First-principles data

We ran HSE06 on Mg7ZnGe4 [P-43m, No. 215] (remark: doubtful: the cell and its end members may not have kept one structure) and found that its ΔH_mix relative to Mg2Ge (Fm-3m) and Zn2Ge (Fm-3m) is 5.939 meV per atom.